DFT results

LDA gives AlLaSSe (No. 6) (-0.8% isotropic strain within the (001) plane) a ΔE vs. the undeformed cell of 1.255 meV/atom and an average in-plane normal stress (+ tensile, − compressive) of -1.118 GPa.
r2SCAN gives ordered PbZr0.5Ti0.5O3 (No. 8) (-3% isotropic strain within the (010) plane) a ΔE vs. the undeformed cell of 19.43 meV/atom and an average in-plane normal stress (+ tensile, − compressive) of -7.886 GPa.
MACE-MPA-0 (machine-learned potential) predicts that ordered InGaS2.5Se0.5 (No. 5) (under uniaxial strain of -4.5% in the [100] direction) has a ΔE vs. the undeformed cell of 9.240 meV/atom and a uniaxial stress σ (positive in tension) of -3.142 GPa.
MACE-MPA-0 (machine-learned potential) gives ordered Si0.25Ge0.75 (No. 160) (-1.5% isotropic strain within the (0001) plane) a ΔE vs. the undeformed cell of 5.498 meV/atom and an average in-plane normal stress (+ tensile, − compressive) of -2.682 GPa.